amorphous ZrSiO4, reaction Si-O + H2 → Si-H + H-O of one molecule with one Si-O bond, at one 1.59 Å bond picked for a low transition state, with the attacked Si bonded to 4 O, and the leaving O to 1 Si and 1 Zr at an angle of 126° to the bond, at the transition state; r2SCAN+rVV10 (remark: a learned potential made the glass; other bonds change too; the highest of 2 saddles; the attacked bond doesn't fully break); imaginary wavenumber with the rest of the glass held still: 280 cm-1; distance from the attacked Si to the leaving O: 1.65 Å; distance from the attacked Si to the molecule's attacking H: 2.60 Å; distance from the molecule's attacking H to the transferred H: 1.55 Å; distance from the leaving O to the transferred H: 0.99 Å
amorphous-phase GeSe, reaction Ge-Ge + CH3OH → Ge-OCH3 + H-Ge of one molecule with one Ge-Ge bond, saddle point, typical Ge–Ge bond of 2.47 Å (attacked Ge: 2 Se, 2 Ge, leaving Ge: 2 Se, 2 Ge at 91°, 102°, 151° to the bond); r2SCAN+rVV10 (remark: a learned potential made the glass); imaginary wavenumber with the rest of the glass held still: 692 cm-1; distance from the attacked Ge to the leaving Ge: 3.42 Å; distance from the attacked Ge to the molecule's O: 1.90 Å; distance from the molecule's O to the transferred H: 1.35 Å; distance from the leaving Ge to the transferred H: 1.64 Å
hydrogenated a-SiC containing 42 atom % H (Si40C44H60 supercell), reaction Si-H + CH3OH → Si-OCH3 + H2 of one molecule with one Si-H bond, at one 1.48 Å bond picked as typical, with the attacked Si bonded to 1 H, 1 C and 2 Si, and the leaving H to 1 Si, at the transition state; r2SCAN+rVV10 (remark: the glass is a bond-switching model); imaginary wavenumber with the rest of the glass held still: 1119 cm-1; distance from the attacked Si to the leaving H: 1.79 Å; distance from the attacked Si to the molecule's O: 2.01 Å; distance from the molecule's O to the transferred H: 1.14 Å; distance from the leaving H to the transferred H: 1.07 Å
amorphous Nb2O5, reaction Nb-O + CH3OH → Nb-OCH3 + H-O of one molecule with one Nb-O bond, at one 1.8 Å bond picked for a low product, with the attacked Nb bonded to 5 O, and the leaving O to 2 Nb at an angle of 142° to the bond, at the transition state; r2SCAN+rVV10 (remark: a learned potential made the glass; other bonds change too; the attacked bond doesn't fully break); imaginary wavenumber with the rest of the glass held still: 1154 cm-1; distance from the attacked Nb to the leaving O: 2.01 Å; distance from the attacked Nb to the molecule's O: 2.24 Å; distance from the molecule's O to the transferred H: 1.23 Å; distance from the leaving O to the transferred H: 1.23 Å
amorphous-phase GeS2, reaction Ge-S + HBr → Ge-Br + H-S of one molecule with one Ge-S bond, at the saddle point for breaking one 2.21 Å bond between the attacked Ge (bonded to 4 S) and the leaving S (bonded to 2 Ge, bond angle 99°), selected for its low transition state; r2SCAN+rVV10 (remark: a learned potential made the glass; the attacked bond doesn't fully break); imaginary wavenumber with the rest of the glass held still: 127 cm-1; distance from the attacked Ge to the leaving S: 2.33 Å; distance from the attacked Ge to the molecule's Br: 3.05 Å; distance from the molecule's Br to the transferred H: 2.13 Å; distance from the leaving S to the transferred H: 1.41 Å
borosilicate glass (BSG) with 4 B atoms per 15 Si atoms (Si30B8O72 cell), reaction Si-O + H2 → Si-H + H-O of one molecule with one Si-O bond, at the saddle point for breaking a typical 1.63 Å bond between the Si under attack (4 O neighbors) and the leaving O (2 Si neighbors, bond angle 126°); r2SCAN+rVV10 (remark: the glass is a bond-switching model); imaginary wavenumber with the rest of the glass held still: 971 cm-1; distance from the attacked Si to the leaving O: 1.85 Å; distance from the attacked Si to the molecule's attacking H: 1.66 Å; distance from the molecule's attacking H to the transferred H: 1.17 Å; distance from the leaving O to the transferred H: 1.10 Å
amorphous-phase As2Se3, reaction As-As + HF → As-F + H-As of one molecule with one As-As bond, at one 2.57 Å bond picked for a low product, with the attacked As bonded to 2 Se and 1 As, and the leaving As to 2 Se and 1 As at angles of 97° and 98° to the bond, at the transition state; r2SCAN+rVV10 (remark: a learned potential made the glass; other bonds change too; a higher saddle may lie on the way); imaginary wavenumber with the rest of the glass held still: 516 cm-1; distance from the attacked As to the leaving As: 2.52 Å; distance from the attacked As to the molecule's F: 3.73 Å; distance from the molecule's F to the transferred H: 1.47 Å; distance from the leaving As to the transferred H: 1.58 Å
amorphous GeO2, reaction Ge-O + NH3 → Ge-NH2 + H-O of one molecule with one Ge-O bond, at one 1.77 Å bond picked as typical, with the attacked Ge bonded to 4 O, and the leaving O to 2 Ge at an angle of 113° to the bond, at the transition state; r2SCAN+rVV10 (remark: a learned potential made the glass; other bonds change too; the attacked bond doesn't fully break); imaginary wavenumber with the rest of the glass held still: 146 cm-1; distance from the attacked Ge to the leaving O: 1.86 Å; distance from the attacked Ge to the molecule's N: 2.79 Å; distance from the molecule's N to the transferred H: 1.82 Å; distance from the leaving O to the transferred H: 1.03 Å
amorphous-phase Ta3N5, reaction Ta-N + NH3 → Ta-NH2 + H-N of one molecule with one Ta-N bond, at the saddle point for a chosen 2.06 Å Ta–N bond whose attacked Ta is bonded to 5 N and whose leaving N is bonded to 4 Ta at 100°, 112° and 134° to it; r2SCAN+rVV10 (remark: a learned potential made the glass; other bonds change too; the attacked bond doesn't fully break); imaginary wavenumber with the rest of the glass held still: 797 cm-1; distance from the attacked Ta to the leaving N: 2.24 Å; distance from the attacked Ta to the molecule's N: 2.29 Å; distance from the molecule's N to the transferred H: 1.39 Å; distance from the leaving N to the transferred H: 1.20 Å